[r2SCAN+rVV10] C10H15NO2 [P-1]: electron mass (at 8° from the normal to the ac plane) = 11 m_e, electron mass (at 9° from [101]) = 44 m_e
[r²SCAN] tetragonal Ge3 Pd1 Sr1 [I4mm]: nearest neighbours (Pd–Ge) = 2.51 Å, nearest neighbours (Sr–Ge) = 3.33 Å
[r²SCAN] tetragonal Ag3 Al4 Ca2 Sn1 [P-4m2]: interband ε2 (0.5 eV) = 92, interband ε2 (0.75 eV) = 44, interband ε2 (1 eV) = 18, interband ε2 (1.25 eV) = 11, interband ε2 (1.5 eV) = 11, interband ε2 (2 eV) = 22
[r²SCAN] KAlMo2O8 [P-3m1]: electrons per atom (filled shells, O 2p) = 4.8, band centre from the valence band top (filled shells, O 2p) = -2.07 eV